Simulation summary

crystal; system; functional; remark; base-10 logarithm of the uptake rate on Mo(110) relative to SiO2 at 150 °C; base-10 logarithm of the uptake rate on Mo(110) relative to SiO2 at 250 °C; base-10 logarithm of the uptake rate on Mo(110) relative to SiO2 at 350 °C
bare Mo(110) versus amorphous SiO2 with 4.1 OH per nm²; "initial uptake of bis(tert-butylimido)bis(dimethylamido)molybdenum after the inhibitor 3-hexyne (100 Pa; a full layer wherever it stays), precursor at 10 Pa"; transition-state theory on r²SCAN+rVV10 (no better than guessing on published processes); "this method missed its lab check on sticking probabilities; first steps on ideal surfaces, not a film's selectivity; one patch of a glass that a learned potential made; the slab has a lower form; this approach missed its lab check on selectivity; uptake on Mo(110) is rough; uptake on SiO2 may be too high"; -48.1; -41.1; -36.3